Computed values

PET-OMat-S (machine-learned potential) gives orthorhombic NbTi3O8 (Immm, orthorhombic) (-1.5% biaxial strain in the (001) plane, other dimensions held) an elastic strain energy of 9.194 meV atom⁻¹ and a mean in-plane normal stress in the tension-positive convention of -9.270 GPa.
PET-OMat-S (machine-learned potential) gives monoclinic ordered Sn0.2Ge0.2Si0.6 (Cm, monoclinic) a B0 of 66 GPa.
PBE+D3(BJ) gives orthorhombic BiSbS2I2 (Pmn2_1, orthorhombic) (+0.5% uniaxial strain along [100]) (remark: without LO-TO splitting) an ω_max(Γ) of 310 cm⁻¹.
GFN1-xTB (tight binding) predicts that monoclinic GeSi2N4 (Pm, monoclinic) (+1% biaxial strain in the (100) plane, other dimensions held) has a directionally averaged hole effective mass (harmonic mean) of 1.943 m_e, an elastic strain energy of 2.861 meV atom⁻¹ and a mean in-plane normal stress in the tension-positive convention of 3.850 GPa.
LDA gives monoclinic ScInAlN3 (P2_1, monoclinic) an average volume per atom of 12.8 Å³/atom.
GGA-PBE gives tetragonal ordered MgS0.5Se0.5 (P-4m2, tetragonal) an average volume per atom of 24.9 Å³/atom.
PET-OMat-S (machine-learned potential) predicts that monoclinic ordered NbAs0.25P0.75 (C2, monoclinic) (-2% biaxial strain in the (001) plane) has an elastic strain energy of 17.44 meV atom⁻¹ and a mean in-plane normal stress in the tension-positive convention of -8.768 GPa.
SevenNet-l3i5 (machine-learned potential) predicts that tetragonal CuMnSb (I-4m2, tetragonal) has a formation enthalpy of 0.06 eV atom⁻¹.
CHGNet 0.3.0 (machine-learned potential) predicts that orthorhombic Li5CdAg6Sn4 (Fmm2, orthorhombic) (-1% uniaxial strain along [001]) has an average volume per atom of 18.8 Å³/atom.
SevenNet-l3i5 (machine-learned potential) gives orthorhombic HfMoTi2O8 (Cmmm, orthorhombic) a lowest q = 0 optical phonon frequency ν_opt (minus sign if imaginary) of -184.0 cm⁻¹.
LDA gives Cd2OTe (P3m1) a density of electronic states g(E) within roughly 0.2 eV on either side of the Fermi level of 0.264 states/eV per atom.
r²SCAN gives MnSe2 (Pa-3) (remark: doubtful: it includes the strain energy of another functional's geometry) a formation enthalpy of -0.28 eV atom⁻¹.
r²SCAN gives tetragonal PbCdTe2 (I4/mcm, tetragonal) an average volume per atom of 30.5 Å³/atom.
RPBE gives trigonal CdSiNSb (P3m1, trigonal) a theoretical electronic band gap of 0.00 eV.
rVV10 predicts that orthorhombic GaB3N2As2 (Pmm2, orthorhombic) (remark: without LO-TO splitting) has an ω_max(Γ) of 1378 cm⁻¹.
GGA-PBEsol predicts that orthorhombic In4PbSiP4 (Amm2, orthorhombic) has a ρ of 5.821 g/cc, an average nearest-neighbor distance of 2.512 angstrom, an a of 10.79 angstrom, a unit cell dimension b of 3.200 angstrom, a unit-cell parameter c of 13.53 angstrom and an average distance from the In site to its first coordination shell of 2.722 angstrom.